Simulation summary

compound; symmetry; system; theory; remark; result
LaTe₂; No. 28; r2SCAN-relaxed structure, b < a < c; r2SCAN + Boltzmann transport with a constant relaxation time; "this method missed its lab check on Hall coefficients for a constant mean free path; without dispersion, so weakly bound layers or chains may lie too far apart; its Fermi surface is small, so slight doping could change this greatly; so anisotropic that a polycrystal's value can lie far from the mean"; "ordinary RH (B ∥ a, B → 0, 295 K) -721 ×10⁻¹⁰ m³/C; weak-field ordinary Hall coefficient at 295 K with the magnetic field along the b axis -357 ×10⁻¹⁰ m³/C; ordinary weak-field Hall coefficient at 295 K with the field along the c axis (negative for electron-like carriers) 95.4 ×10⁻¹⁰ m³/C; direction-averaged ordinary low-field Hall coefficient RH at 295 K (negative for electrons) -328 ×10⁻¹⁰ m³/C"
C54 TiGe₂; No. 70; relaxed using the r2SCAN functional, a the shortest axis and c the longest; PBEsol + Boltzmann transport with a constant mean free path; "the same calculation in r2SCAN missed its lab check; the mean Hall coefficient's sign depends on the scattering that is assumed"; "ordinary RH (B ∥ a, B → 0, 295 K) 2.37 ×10⁻¹⁰ m³/C; weak-field ordinary Hall coefficient at 295 K with the magnetic field along the b axis 1.80 ×10⁻¹⁰ m³/C; ordinary weak-field Hall coefficient at 295 K with the field along the c axis (negative for electron-like carriers) 1.23 ×10⁻¹⁰ m³/C; direction-averaged ordinary low-field Hall coefficient RH at 295 K (negative for electrons) 1.80 ×10⁻¹⁰ m³/C"
inverse perovskite La₃InN; -; DFT-r2SCAN optimised crystal structure; r2SCAN + Boltzmann transport with a constant mean free path; "this method missed its lab check; without dispersion, so weakly bound layers or chains may lie too far apart"; ordinary low-field Hall coefficient RH at 295 K (negative for electrons) -2.69 ×10⁻¹⁰ m³/C
ScIr₃B; No. 221; DFT-r2SCAN optimised crystal structure; r2SCAN + Boltzmann transport with a constant mean free path; this method missed its lab check; ordinary low-field Hall coefficient RH at 295 K (negative for electrons) 0.377 ×10⁻¹⁰ m³/C
orthorhombic Y₃Ge₅; -; r2SCAN-relaxed structure, a < c < b; r2SCAN + spin-orbit coupling + Boltzmann transport with a constant mean free path; "the same calculation in r2SCAN missed its lab check; a component's sign depends on the scattering that is assumed; so anisotropic that a polycrystal's value can lie far from the mean"; "ordinary RH (B ∥ a, B → 0, 295 K) 6.58 ×10⁻¹⁰ m³/C; weak-field ordinary Hall coefficient at 295 K with the magnetic field along the b axis 7.51 ×10⁻¹⁰ m³/C; ordinary weak-field Hall coefficient at 295 K with the field along the c axis (negative for electron-like carriers) 2.06 ×10⁻¹⁰ m³/C; direction-averaged ordinary low-field Hall coefficient RH at 295 K (negative for electrons) 5.38 ×10⁻¹⁰ m³/C"
Y5Ge3; P63/mcm; r2SCAN structure; r2SCAN + Boltzmann transport with a constant mean free path; this method missed its lab check; "ordinary RH (B ∥ a, B → 0, 295 K) -13.8 ×10⁻¹⁰ m³/C; ordinary weak-field Hall coefficient at 295 K with the field along the c axis (negative for electron-like carriers) -22.0 ×10⁻¹⁰ m³/C; direction-averaged ordinary low-field Hall coefficient RH at 295 K (negative for electrons) -16.5 ×10⁻¹⁰ m³/C"
Y5Si3C; P63/mcm; r2SCAN structure; HSE06 + Boltzmann transport with a constant relaxation time; "the same calculation in r2SCAN missed its lab check on Hall coefficients for a constant mean free path; so anisotropic that a polycrystal's value can lie far from the mean"; "ordinary RH (B ∥ a, B → 0, 295 K) 8.79 ×10⁻¹⁰ m³/C; ordinary weak-field Hall coefficient at 295 K with the field along the c axis (negative for electron-like carriers) -39.2 ×10⁻¹⁰ m³/C; direction-averaged ordinary low-field Hall coefficient RH at 295 K (negative for electrons) -7.22 ×10⁻¹⁰ m³/C"
C15 YNi₂; -; DFT-r2SCAN optimised crystal structure; HSE06 + Boltzmann transport with a constant relaxation time; "the same calculation in r2SCAN missed its lab check on Hall coefficients for a constant mean free path; the mean Hall coefficient's sign depends on the scattering that is assumed"; ordinary low-field Hall coefficient RH at 295 K (negative for electrons) 1.19 ×10⁻¹⁰ m³/C
Hf₂CuSb₃; No. 115; DFT-r2SCAN optimised crystal structure; HSE06 + Boltzmann transport with a constant relaxation time; "the same calculation in r2SCAN missed its lab check on Hall coefficients for a constant mean free path; a component's sign depends on the scattering that is assumed; so anisotropic that a polycrystal's value can lie far from the mean"; "ordinary RH (B ∥ a, B → 0, 295 K) 4.13 ×10⁻¹⁰ m³/C; ordinary weak-field Hall coefficient at 295 K with the field along the c axis (negative for electron-like carriers) 2.44 ×10⁻¹⁰ m³/C; direction-averaged ordinary low-field Hall coefficient RH at 295 K (negative for electrons) 3.56 ×10⁻¹⁰ m³/C"
Ba2Bi; I4/mmm; r2SCAN structure; r2SCAN + spin-orbit coupling + Boltzmann transport with a constant mean free path; "the same calculation in r2SCAN missed its lab check; without dispersion, so weakly bound layers or chains may lie too far apart; the mean Hall coefficient's sign depends on the scattering that is assumed; so anisotropic that a polycrystal's value can lie far from the mean"; "ordinary RH (B ∥ a, B → 0, 295 K) -31.3 ×10⁻¹⁰ m³/C; ordinary weak-field Hall coefficient at 295 K with the field along the c axis (negative for electron-like carriers) -1.87 ×10⁻¹⁰ m³/C; direction-averaged ordinary low-field Hall coefficient RH at 295 K (negative for electrons) -21.5 ×10⁻¹⁰ m³/C"
Bi2Te3-type In2Te3; R-3m; r2SCAN structure; r2SCAN + spin-orbit coupling + Boltzmann transport with a constant mean free path; "the same calculation in r2SCAN missed its lab check; without dispersion, so weakly bound layers or chains may lie too far apart; so anisotropic that a polycrystal's value can lie far from the mean"; "ordinary RH (B ∥ a, B → 0, 295 K) -7.46 ×10⁻¹⁰ m³/C; ordinary weak-field Hall coefficient at 295 K with the field along the c axis (negative for electron-like carriers) -10.2 ×10⁻¹⁰ m³/C; direction-averaged ordinary low-field Hall coefficient RH at 295 K (negative for electrons) -8.35 ×10⁻¹⁰ m³/C"
ScRh6P4; P-6; r2SCAN structure; r2SCAN + Boltzmann transport with a constant mean free path; "this method missed its lab check; so anisotropic that a polycrystal's value can lie far from the mean"; "ordinary RH (B ∥ a, B → 0, 295 K) -5.18 ×10⁻¹⁰ m³/C; ordinary weak-field Hall coefficient at 295 K with the field along the c axis (negative for electron-like carriers) -1.79 ×10⁻¹⁰ m³/C; direction-averaged ordinary low-field Hall coefficient RH at 295 K (negative for electrons) -4.05 ×10⁻¹⁰ m³/C"
YCuAl; P-62m; r2SCAN structure; PBEsol + Boltzmann transport with a constant relaxation time; the same calculation in r2SCAN missed its lab check on Hall coefficients for a constant mean free path; "ordinary RH (B ∥ a, B → 0, 295 K) 2.19 ×10⁻¹⁰ m³/C; ordinary weak-field Hall coefficient at 295 K with the field along the c axis (negative for electron-like carriers) 5.99 ×10⁻¹⁰ m³/C; direction-averaged ordinary low-field Hall coefficient RH at 295 K (negative for electrons) 3.46 ×10⁻¹⁰ m³/C"
NaZnSb; No. 129; DFT-r2SCAN optimised crystal structure; PBEsol + Boltzmann transport with a constant mean free path; "the same calculation in r2SCAN missed its lab check; it has a gap, or nearly one, in some functional, so may be no metal; so anisotropic that a polycrystal's value can lie far from the mean"; "ordinary RH (B ∥ a, B → 0, 295 K) 152 ×10⁻¹⁰ m³/C; ordinary weak-field Hall coefficient at 295 K with the field along the c axis (negative for electron-like carriers) -8.08 ×10⁻¹⁰ m³/C; direction-averaged ordinary low-field Hall coefficient RH at 295 K (negative for electrons) 98.8 ×10⁻¹⁰ m³/C"
Mo3Te4; R-3; r2SCAN structure; PBEsol + Boltzmann transport with a constant relaxation time; "the same calculation in r2SCAN missed its lab check on Hall coefficients for a constant mean free path; the mean Hall coefficient's sign depends on the scattering that is assumed"; "ordinary RH (B ∥ a, B → 0, 295 K) -28.3 ×10⁻¹⁰ m³/C; ordinary weak-field Hall coefficient at 295 K with the field along the c axis (negative for electron-like carriers) 26.4 ×10⁻¹⁰ m³/C; direction-averaged ordinary low-field Hall coefficient RH at 295 K (negative for electrons) -10.1 ×10⁻¹⁰ m³/C"
AuTl₂; No. 140; DFT-r2SCAN optimised crystal structure; HSE06 + Boltzmann transport with a constant relaxation time; the same calculation in r2SCAN missed its lab check on Hall coefficients for a constant mean free path; "ordinary RH (B ∥ a, B → 0, 295 K) -4.21 ×10⁻¹⁰ m³/C; ordinary weak-field Hall coefficient at 295 K with the field along the c axis (negative for electron-like carriers) -0.763 ×10⁻¹⁰ m³/C; direction-averaged ordinary low-field Hall coefficient RH at 295 K (negative for electrons) -3.06 ×10⁻¹⁰ m³/C"
Ni3P-type Ta₃Ge; -; DFT-r2SCAN optimised crystal structure; LAK + Boltzmann transport with a constant relaxation time; the same calculation in r2SCAN missed its lab check on Hall coefficients for a constant mean free path; "ordinary RH (B ∥ a, B → 0, 295 K) 8.78 ×10⁻¹⁰ m³/C; ordinary weak-field Hall coefficient at 295 K with the field along the c axis (negative for electron-like carriers) -4.41 ×10⁻¹⁰ m³/C; direction-averaged ordinary low-field Hall coefficient RH at 295 K (negative for electrons) 4.38 ×10⁻¹⁰ m³/C"
LaNiSi; No. 109; DFT-r2SCAN optimised crystal structure; r2SCAN + spin-orbit coupling + Boltzmann transport with a constant mean free path; "the same calculation in r2SCAN missed its lab check; a component's sign depends on the scattering that is assumed"; "ordinary RH (B ∥ a, B → 0, 295 K) 3.46 ×10⁻¹⁰ m³/C; ordinary weak-field Hall coefficient at 295 K with the field along the c axis (negative for electron-like carriers) -1.08 ×10⁻¹⁰ m³/C; direction-averaged ordinary low-field Hall coefficient RH at 295 K (negative for electrons) 1.95 ×10⁻¹⁰ m³/C"
La3RuI3; P21/m; r2SCAN structure, axes b < a < c; r2SCAN + spin-orbit coupling + Boltzmann transport with a constant mean free path; "the same calculation in r2SCAN missed its lab check; without dispersion, so weakly bound layers or chains may lie too far apart; its Fermi surface is small, so slight doping could change this greatly; it has a gap, or nearly one, in some functional, so may be no metal; so anisotropic that a polycrystal's value can lie far from the mean"; direction-averaged ordinary low-field Hall coefficient RH at 295 K (negative for electrons) 402 ×10⁻¹⁰ m³/C
NiAs-type LaI; -; DFT-r2SCAN optimised crystal structure; PBEsol + Boltzmann transport with a constant mean free path; "the same calculation in r2SCAN missed its lab check; the structure isn't fully relaxed; without dispersion, so weakly bound layers or chains may lie too far apart; so anisotropic that a polycrystal's value can lie far from the mean"; "ordinary RH (B ∥ a, B → 0, 295 K) -2.60 ×10⁻¹⁰ m³/C; ordinary weak-field Hall coefficient at 295 K with the field along the c axis (negative for electron-like carriers) -8.85 ×10⁻¹⁰ m³/C; direction-averaged ordinary low-field Hall coefficient RH at 295 K (negative for electrons) -4.68 ×10⁻¹⁰ m³/C"
Rb₂Zn₅Sb₄; No. 63; r2SCAN-relaxed structure, b < a < c; PBEsol + Boltzmann transport with a constant mean free path; "the same calculation in r2SCAN missed its lab check; without dispersion, so weakly bound layers or chains may lie too far apart; its Fermi surface is small, so slight doping could change this greatly; it has a gap, or nearly one, in some functional, so may be no metal; a component's sign depends on the scattering that is assumed; so anisotropic that a polycrystal's value can lie far from the mean"; "ordinary RH (B ∥ a, B → 0, 295 K) 34.6 ×10⁻¹⁰ m³/C; weak-field ordinary Hall coefficient at 295 K with the magnetic field along the b axis -28.1 ×10⁻¹⁰ m³/C; ordinary weak-field Hall coefficient at 295 K with the field along the c axis (negative for electron-like carriers) 98.1 ×10⁻¹⁰ m³/C; direction-averaged ordinary low-field Hall coefficient RH at 295 K (negative for electrons) 34.9 ×10⁻¹⁰ m³/C"
TlCu4S3; P4/mmm; r2SCAN structure; r2SCAN + Boltzmann transport with a constant mean free path; "this method missed its lab check; so anisotropic that a polycrystal's value can lie far from the mean"; "ordinary RH (B ∥ a, B → 0, 295 K) 6.15 ×10⁻¹⁰ m³/C; ordinary weak-field Hall coefficient at 295 K with the field along the c axis (negative for electron-like carriers) 7.62 ×10⁻¹⁰ m³/C; direction-averaged ordinary low-field Hall coefficient RH at 295 K (negative for electrons) 6.64 ×10⁻¹⁰ m³/C"
Ta₅N₆; No. 193; DFT-r2SCAN optimised crystal structure; LAK + Boltzmann transport with a constant mean free path; "the same calculation in r2SCAN missed its lab check; a component's sign depends on the scattering that is assumed"; "ordinary RH (B ∥ a, B → 0, 295 K) -7.01 ×10⁻¹⁰ m³/C; ordinary weak-field Hall coefficient at 295 K with the field along the c axis (negative for electron-like carriers) 2.03 ×10⁻¹⁰ m³/C; direction-averaged ordinary low-field Hall coefficient RH at 295 K (negative for electrons) -4.00 ×10⁻¹⁰ m³/C"
orthorhombic Cu₂GeSe₃; -; r2SCAN-relaxed structure, a < c < b; r2SCAN + Boltzmann transport with a constant relaxation time; "this method missed its lab check on Hall coefficients for a constant mean free path; it has a gap, or nearly one, in some functional, so may be no metal; a component's sign depends on the scattering that is assumed; so anisotropic that a polycrystal's value can lie far from the mean"; "ordinary RH (B ∥ a, B → 0, 295 K) -123 ×10⁻¹⁰ m³/C; weak-field ordinary Hall coefficient at 295 K with the magnetic field along the b axis -24.0 ×10⁻¹⁰ m³/C; ordinary weak-field Hall coefficient at 295 K with the field along the c axis (negative for electron-like carriers) -136 ×10⁻¹⁰ m³/C; direction-averaged ordinary low-field Hall coefficient RH at 295 K (negative for electrons) -94.4 ×10⁻¹⁰ m³/C"
LaTiGe₃; No. 194; DFT-r2SCAN optimised crystal structure; r2SCAN + spin-orbit coupling + Boltzmann transport with a constant mean free path; "the same calculation in r2SCAN missed its lab check; a component's sign depends on the scattering that is assumed"; "ordinary RH (B ∥ a, B → 0, 295 K) -4.43 ×10⁻¹⁰ m³/C; ordinary weak-field Hall coefficient at 295 K with the field along the c axis (negative for electron-like carriers) -8.89 ×10⁻¹⁰ m³/C; direction-averaged ordinary low-field Hall coefficient RH at 295 K (negative for electrons) -5.92 ×10⁻¹⁰ m³/C"
LaCu4P3; P4/nmm; r2SCAN structure; HSE06 + Boltzmann transport with a constant relaxation time; "the same calculation in r2SCAN missed its lab check on Hall coefficients for a constant mean free path; a component's sign depends on the scattering that is assumed"; "ordinary RH (B ∥ a, B → 0, 295 K) 9.53 ×10⁻¹⁰ m³/C; ordinary weak-field Hall coefficient at 295 K with the field along the c axis (negative for electron-like carriers) -1.93 ×10⁻¹⁰ m³/C; direction-averaged ordinary low-field Hall coefficient RH at 295 K (negative for electrons) 5.71 ×10⁻¹⁰ m³/C"
Cu3Au-type Pt₃Sn; -; DFT-r2SCAN optimised crystal structure; r2SCAN + spin-orbit coupling + Boltzmann transport with a constant relaxation time; "the same calculation in r2SCAN missed its lab check on Hall coefficients for a constant mean free path; the lattice has imaginary phonons at 295 K in one or more functionals; the mean Hall coefficient's sign depends on the scattering that is assumed"; ordinary low-field Hall coefficient RH at 295 K (negative for electrons) 3.96 ×10⁻¹⁰ m³/C
Mg2Ir5AlB2; P4/mbm; r2SCAN structure; r2SCAN + Boltzmann transport with a constant mean free path; "this method missed its lab check; a component's sign depends on the scattering that is assumed; so anisotropic that a polycrystal's value can lie far from the mean"; "ordinary RH (B ∥ a, B → 0, 295 K) 2.95 ×10⁻¹⁰ m³/C; ordinary weak-field Hall coefficient at 295 K with the field along the c axis (negative for electron-like carriers) -0.673 ×10⁻¹⁰ m³/C; direction-averaged ordinary low-field Hall coefficient RH at 295 K (negative for electrons) 1.74 ×10⁻¹⁰ m³/C"
YOsB₂; No. 62; r2SCAN-relaxed structure, b < a < c; r2SCAN + Boltzmann transport with a constant mean free path; "this method missed its lab check; a component's sign depends on the scattering that is assumed; the bands' parts of the mean Hall coefficient nearly cancel, so unequal scattering could change even its sign"; "ordinary RH (B ∥ a, B → 0, 295 K) -9.54 ×10⁻¹⁰ m³/C; weak-field ordinary Hall coefficient at 295 K with the magnetic field along the b axis 6.00 ×10⁻¹⁰ m³/C; ordinary weak-field Hall coefficient at 295 K with the field along the c axis (negative for electron-like carriers) -0.787 ×10⁻¹⁰ m³/C; direction-averaged ordinary low-field Hall coefficient RH at 295 K (negative for electrons) -1.44 ×10⁻¹⁰ m³/C"
D022-TiGa₃; -; DFT-r2SCAN optimised crystal structure; LAK + Boltzmann transport with a constant relaxation time; "the same calculation in r2SCAN missed its lab check on Hall coefficients for a constant mean free path; a component's sign depends on the scattering that is assumed"; "ordinary RH (B ∥ a, B → 0, 295 K) -0.565 ×10⁻¹⁰ m³/C; ordinary weak-field Hall coefficient at 295 K with the field along the c axis (negative for electron-like carriers) 1.10 ×10⁻¹⁰ m³/C; direction-averaged ordinary low-field Hall coefficient RH at 295 K (negative for electrons) -0.010 ×10⁻¹⁰ m³/C"
Heusler MgNi₂In; -; DFT-r2SCAN optimised crystal structure; PBEsol + Boltzmann transport with a constant mean free path; "the same calculation in r2SCAN missed its lab check; the mean Hall coefficient's sign depends on the scattering that is assumed"; ordinary low-field Hall coefficient RH at 295 K (negative for electrons) 0.075 ×10⁻¹⁰ m³/C
HfAg; No. 129; DFT-r2SCAN optimised crystal structure; r2SCAN + Boltzmann transport with a constant mean free path; "this method missed its lab check; a component's sign depends on the scattering that is assumed"; "ordinary RH (B ∥ a, B → 0, 295 K) 1.71 ×10⁻¹⁰ m³/C; ordinary weak-field Hall coefficient at 295 K with the field along the c axis (negative for electron-like carriers) 0.066 ×10⁻¹⁰ m³/C; direction-averaged ordinary low-field Hall coefficient RH at 295 K (negative for electrons) 1.16 ×10⁻¹⁰ m³/C"